{"formula": "potassium moving along the O-Al-O linkage formed by aluminum substitution for Si⁴⁺ in model A of the amorphous SiO₂ network (around site 79, Si-O-Si angles of 137° and 138°)", "xc": "DFT-HSE06", "E_f (relative to the atom in c-Si) [eV]": -11.06}
{"formula": "Σ19(331) Rh grain boundary with S at interstitial site 1 and N at the loose substitutional site", "xc": "DFT-r2SCAN", "segregation energy normalised per defect [eV]": -0.97, "specific grain-boundary energy [J/m^2]": -0.72, "grain boundary expansion [Å]": 1.60, "specific resistance γ_R [fΩ m²]": 0.689}
{"formula": "single Li atom moving along the O–Si⁴⁺–O linkage around site no. 30 (θ(Si–O–Si) = 161°, 154°) at the model A Si(001)–SiO₂ interface with a total charge of +1", "xc": "r2SCAN (VASP, relaxed, arrangements: 3, test path: True)", "energy barrier for the hop [eV]": 0.91}
{"formula": "Σ = 11 (332) boundary in tungsten containing one P interstitial at position 2 and one N interstitial at position 3", "xc": "LDA (CP2K, on a learned potential's structure)", "specific resistance γ_R [fΩ m²]": 1.723}
{"formula": "silicon diffusion via Si⁰-Si²⁺-O at the model A SiO₂/Si(001) interface (entry 20, Si-Si bond length 2.36 Å, Si-O-Si bond angle 139°)", "xc": "HSE06 (VASP, on relaxed structures, arrangements: 3)", "E_f (relative to the atom in c-Si) [eV]": 4.15}
{"formula": "O-doped Cu Σ17(410) grain boundary (spacious substitutional site)", "xc": "r2SCAN (our DFT code, on a learned potential's structure, grain ang: 14, mesh ang: 45, relaxed ang: 10)", "segregation energy normalised per defect [eV]": -1.04}
{"formula": "P jump along Si(0)–Si(III)–O in Si(001)/SiO₂ interface model A (entry 5, d(Si–Si) = 2.33 Å, ∠Si–O–Si = 131°)", "xc": "r2SCAN (VASP, relaxed, arrangements: 3)", "E_final − E_initial for the jump [eV]": 2.71}
{"formula": "(110) twist grain boundary (Σ = 3) of Cu containing substitutional solutes, O on the spacious site and S on the confined site", "xc": "r2SCAN (VASP, on a learned potential's structure, cutoff ev: 450, mesh ang: 32)", "segregation energy normalised per defect [eV]": -0.57}
{"formula": "oxygen on Ni(111) at -4.5% strain", "xc": "BEEF-vdW (VASP)", "O adatom adsorption energy (1/4 ML) [eV]": -2.00, "energy of adsorption of additional oxygen from 1/4 up to 1/2 monolayer coverage [eV]": -0.62}
{"formula": "P_Si at the a-Ti₀.₅₀(Si,Ge)0.50/Si₀.₅Ge₀.₅ interface (sample 23, plane 3, site 1, coordinated by 4 Si)", "xc": "r2SCAN (our DFT code, on VASP's structure)", "segregation energy relative to the bulk [eV]": -0.64, "electron SBH shift [eV]": -0.640}
{"formula": "O adlayer on a monolayer Al film on Ag(111) under an imposed strain of +3%", "xc": "the mean of r2SCAN and BEEF-vdW", "O adatom adsorption energy (1/4 ML) [eV]": -4.47, "energy of adsorption of additional oxygen from 1/4 up to 1/2 monolayer coverage [eV]": -4.52, "O adsorption energy (θ = 1/2 → 1 ML) [eV]": -5.52, "change in work function at a coverage of 1/4 monolayer [eV]": -0.19, "ν(O–surface) at 1/4 ML coverage [cm^-1]": 318, "energy change ΔE for reversing the order of the top two layers beneath an oxygen adlayer [eV atom⁻¹]": 2.0}
{"formula": "B migration along Si²⁺-O-Si⁴⁺ at the Si(001)/SiO₂ interface (model B, across site 29, Si-O-Si angle 160°)", "xc": "r2SCAN (VASP, relaxed, arrangements: 3, repeats: 2x1x1)", "energy barrier for the hop [eV]": 0}
{"formula": "atomic oxygen on the Ru monolayer supported on Tc(0001)", "xc": "the mean of r2SCAN and BEEF-vdW", "O adatom adsorption energy (1/4 ML) [eV]": -3.03, "change in work function at a coverage of 1/4 monolayer [eV]": 0.56, "energy change ΔE for reversing the order of the top two layers beneath an oxygen adlayer [eV atom⁻¹]": -0.28}
{"formula": "S dopant occupying void site 3, surrounded by 1 Hf and 5 Si atoms, in the film of amorphous-Hf₀.₅₀Si₀.₅₀-on-Si contact sample 4", "xc": "r2SCAN (VASP, relaxed, force limit: 0.01, spin orbit: False)", "segregation energy relative to the bulk [eV]": -2.24, "electron SBH shift [eV]": -0.111, "volume change on adding the dopant [Å^3]": 10.2}
{"formula": "substitutional B on Si site 2 of plane 5, with 4 Si nearest neighbors, in sample 10 of an amorphous Ti₀.₅₀Si₀.₅₀ contact to Si", "xc": "r2SCAN (VASP, unrelaxed, k points: 4)", "segregation energy relative to the bulk [eV]": -0.36, "electron SBH shift [eV]": 1.118}
{"formula": "GeHF insertion into FH₂Si-NH₂", "xc": "CCSD(T) at the basis limit", "insertion barrier relative to separated reactants [kJ/mol]": 42.58, "reaction energy E_rxn [kJ/mol]": -43.90}
{"formula": "Ru (202̄3) GB + O interstitial (site #1)", "xc": "r2SCAN (our DFT code, on a learned potential's structure, mesh ang: 28, transmission mesh ang: 130)", "specific resistance γ_R [fΩ m²]": 0.715}
{"formula": "Al impurity occupying Si site 5 in the amorphous Ti₀.₅₀Si₀.₅₀ contact film on Si (sample 2, neighbouring atoms: 6 Ti and 3 Si)", "xc": "r2SCAN (VASP, unrelaxed, k points: 4)", "segregation energy relative to the bulk [eV]": -0.46, "electron SBH shift [eV]": 0.015}
{"formula": "(213̄0) boundary between two Ru grains", "xc": "r2SCAN (CP2K, on a learned potential's structure, mesh ang: 28, transmission mesh ang: 130)", "specific resistance γ_R [fΩ m²]": 0.586}
{"formula": "Sb jump along Si(0)–Si(III)–O in Si(001)/SiO₂ interface model A (entry 5, d(Si–Si) = 2.33 Å, ∠Si–O–Si = 131°)", "xc": "HSE06 (CP2K, on relaxed structures)", "E_final − E_initial for the jump [eV]": 1.54}
{"formula": "O migration along the O–Si⁴⁺–O path at the Si(001)/SiO₂ interface under +2.0% strain (model B, around site 12, Si–O–Si angles 138° and 133°)", "xc": "r2SCAN (VASP, on a learned potential's structure)", "E_final − E_initial for the jump [eV]": -0.470}
{"formula": "O2 on Os(0001), bare", "xc": "r2SCAN (VASP)", "activation barrier for dissociation of O₂ [eV]": 0.00, "O₂ dissociative chemisorption energy [eV]": -4.88, "work function of the surface without the incoming O₂ [eV]": 5.24}
{"formula": "Sb_Ge substitutional defect with 1 Ti, 1 Ge and 3 Si nearest neighbors at site 4 in plane 3 of Si₀.₅Ge₀.₅/a-Ti₀.₃₃(Si,Ge)0.67 interface sample 4", "xc": "HSE06+SOC", "segregation energy relative to the bulk [eV]": -0.44, "electron SBH shift [eV]": -0.244}
{"formula": "O on Ir–Os–Ir(111) under +0.8% strain", "xc": "r2SCAN (VASP, free layers: 2, k points: 12, layers: 4, spin orbit: True)", "O adatom adsorption energy (1/4 ML) [eV]": -1.55, "ν(O–surface) at 1/4 ML coverage [cm^-1]": 493}